Simulation summary

tetragonal Ir₃NiSi₂ (P4̄m2) by r2SCAN-L => density of states within about 0.4 eV of the Fermi level 0.603 states/eV per atom
Zr2Ti2GeSi (P4mm), Ga substituting for Si, 1 in 4 by SOGGA => density of states within about 0.4 eV of the Fermi level 0.856 states/eV per atom
orthorhombic In₅Bi₂Te (Fmm2), Va_{In}× (next to 4 In and 1 Te), 32-atom cell by hybrid DFT (HSE06) => density of states within about 0.4 eV of the Fermi level 0.367 states/eV per atom
tetragonal Ti₅Fe₄Ga (P4/mmm), Va_{Ga}×, 40-atom cell by DFT (LDA) => density of states within about 0.4 eV of the Fermi level 0.674 states/eV per atom
tetragonal NbPd₂Al₃ (P4/mmm), Mn_{Nb}, 1 in 4 by DFT (r2SCAN) => density of states within about 0.4 eV of the Fermi level 0.351 states/eV per atom, spin polarisation near the Fermi level -3.64 %, net spin moment of the cell 3.174 μB, largest spin moment on one atom 3.688 μB
monoclinic VNbO₄ (C2/m) by PBEsol+SOC => density of states within about 0.4 eV of the Fermi level 0.486 states/eV per atom, largest spin moment on one atom 1.749 μB, largest orbital moment on one atom, in size 0.065 μB
TaWMo14 (P4/mmm), neutral Ta-on-Mo antisite (site 5 of 5), 32-atom cell by hybrid DFT (HSE06) => density of states within about 0.4 eV of the Fermi level 0.401 states/eV per atom
Ti7MoC4 (R3m), neutral C vacancy (next to 6 Ti), 24-atom cell by hybrid DFT (HSE06) => density of states within about 0.4 eV of the Fermi level 0.535 states/eV per atom